formula  space group  case  theory  remark  result
WNiGe  P4/nmm  -  MACE-MPA-0 (machine-learned potential)  without LO-TO splitting  highest zone-center phonon 308 cm-1
perovskite MnTlF3  -  -  PBE  not the ground state  Poisson's ratio (Hill average) 0.339; longitudinal speed of sound in a polycrystal 3.815 km/s; transverse speed of sound in a polycrystal 1.883 km/s; elastic Debye temperature 250.2 K
Ir5B4  No. 194  -  PBE  -  calculated band gap 0.0 eV
As2Se3  No. 12  +4.5% biaxial strain in the (100) plane  PBE+D3(BJ)  -  longest distance from Se to its first shell of neighbours 3.090 Å; strain normal to the (100) plane -2.469 %